At the r2SCAN+rVV10 level, Al4GaP2Sb3(0 1 0) in Cm, no. 8 (slab thickness = 4.2 Å) shows an electron affinity (EA) of 3.67 eV.
At the r2SCAN level, Fe2H2TiZr in C2/m, no. 12 (remark: doubtful: the cells may be in different spin or electronic states, so their differences needn't come from the stated change) shows a bulk modulus of 179 GPa.
According to N12, Al substituting for Co in Ti3NbRu3Co in Amm2 (1 in 4) has a DOS within ~0.4 eV of E_F of 0.708 states/eV per atom, a spin polarization around the Fermi energy of 4.83 %, a cell spin magnetic moment of 4.354 μB and a largest atomic spin magnetic moment of 1.181 μB.
According to r2SCAN+rVV10, the (101) surface of Y5Ag in P4/mmm (13.6 Å film) (remark: doubtful: it includes the strain energy of another functional's geometry) has a γ_surf of 1.28 J/m2.
At the r2SCAN level, BiCd2O6Y in R3, no. 146 shows a theoretical largest gap near E_F of 1.694 eV and a theoretical energy gap between occupied and unoccupied states of 1.620 eV.
According to HISS+SOC, CHf2N4(11-20) in P-3m1, no. 164 (slab thickness = 8.8 Å) has a valence band maximum below the vacuum level of 5.96 eV.
At the HISS level, Mo5W4Zr in P4/mmm, no. 123 shows a DOS within ~0.2 eV of E_F of 0.333 states/eV per atom.
According to DD-RSH-CAM, an Au-for-Ge substitution (Au(Ge)) in ilmenite-type GeMgO3 in R-3, no. 148 (1-in-14 replacement) has a theoretical energy gap between occupied and unoccupied states of 4.453 eV, a cell spin magnetic moment of 1 μB and a largest atomic spin magnetic moment of 0.407 μB.
According to LDA, an As-for-Sb substitution (As(Sb)) in Au3Sb2 in Ibam, no. 72 (1-in-12 replacement) (remark: doubtful: it includes the strain energy of another functional's geometry) has a substitution energy E_sub of 0.49 eV.
According to PET-MAD-S 1.6 (machine-learned potential), BrCaI2K(1 0 0) in P2_1/m, no. 11 (slab thickness = 17.5 Å) has a γ_surf of 0.18 J/m2.
According to r2SCAN+rVV10, Mo2Nb2Zr(0 0 1) in Cmcm, no. 63 (slab thickness = 7.0 Å) has a γ_surf of 2.60 J/m2.
According to HISS, C7Nb2STa8 in C2/m, no. 12 (middle impurity pair) has a DOS within ~0.4 eV of E_F of 0.270 states/eV per atom.
At the SevenNet-l3i5 (machine-learned potential) level, CoV(1 1 0) in Pm-3m, no. 221 (slab thickness = 8.1 Å) shows a γ_surf of 2.41 J/m2.
At the HSE06 level, the (010) surface of CaMnF6 in C2/m (8.6 Å film) shows a theoretical bandgap energy of 3.63 eV.
At the PBEsol level, As4La2MgPd3 in C222, no. 21 shows a DOS within ~0.4 eV of E_F of 0.340 states/eV per atom.
According to vdW-DF3-opt1, Cu2HfSc3(1 1 0) in P4/mmm, no. 123 (slab thickness = 9.0 Å) has a DOS within ~0.2 eV of E_F of 1.188 states/eV per atom.
According to HSE06, As2Ga6NP2Sb in Pm, no. 6 (remark: doubtful: it includes the strain energy of another functional's geometry) has a mixing energy relative to Ga6NP3As2 and Ga6NSb3As2 in the Pm structure of 22.77 meV atom⁻¹.
According to HSE06, Ge3NiY(1 0 0) in Cmmm, no. 65 (slab thickness = 8.1 Å) has a work function Φ of 4.32 eV.
At the LDA level, an As-for-Se substitution (As(Se)) in HLiSe in Cc, no. 9 (1-in-24 replacement) shows a cell spin magnetic moment of 1 μB and a largest atomic spin magnetic moment of 0.292 μB.
At the PBEsol level, Zn3Al in P4/mmm shows a minimum optical phonon frequency ω_min at the Γ point (imaginary modes negative) of 67.88 1/cm.
At the r2SCAN level, AlCo5Ir4Pt2 in I4/mmm, no. 139 shows a total magnetic moment per atom of 1.10 μB/atom.
According to r2SCAN, an Al-for-Ga substitution (Al(Ga)) in B2GaIr5Mg2 in P4/mbm, no. 127 (1-in-4 replacement) (remark: doubtful) has a DOS within ~0.4 eV of E_F of 0.267 states/eV per atom.
At the WC level, a Pt-for-Ni substitution (Pt(Ni)) in CuNiSrZn in R3m, no. 160 (1-in-8 replacement) (remark: doubtful: it includes the strain energy of another functional's geometry) shows a substitution energy E_sub of -1.35 eV.
At the HSE06 level, Bi substituting for Sn in Zn2SnSiN4 in I-4 (1 in 5) shows a theoretical largest gap near E_F of 1.182 eV, a theoretical energy gap between occupied and unoccupied states of 0.634 eV, a cell spin magnetic moment of 1 μB and a largest atomic spin magnetic moment of 0.177 μB.